Computed values

compound	case	theory	remark	result
AlHCl* → AlH* + Cl* on the Al-terminated RuAl(100) surface	-	RPBE//rev-vdW-DF2	-	activation barrier from the adsorbed reactant 0.48 eV
tetragonal BaTiO3	ruthenium interstitial defect	r²SCAN	the perfect host is probably unstable at 0 K; the spin is unsure; a lower state may be missing	local moment on the Ru atom (charge +3, in its PAW sphere) 2.14 μB; local moment on the Ru atom (charge +2, in its PAW sphere) 1.53 μB; local moment on the Ru atom (charge +1, in its PAW sphere) 0.86 μB
low-density a-InGaZnO4 model with ρ = 5.53 g·cm⁻³	O atom (bonded to 2 In and 1 Ga at 1.85 to 2.09 Å), undefected host, quenched structure no. 3	r2SCAN with semicore states	such values missed their lab check; a learned potential made the glass	quadrupole coupling C_Q of ¹⁷O 6.22 MHz
beta-Si3N4	complex formed by substitutional carbon on the nitrogen site and an oxygen interstitial defect, charge +1, Cs symmetry, local vibrational mode: the 2nd highest of 2, in a phonon gap	PBEsol at r2SCAN's lattice	its lab check passed, but had no case like this	harmonic wavenumber 800 cm-1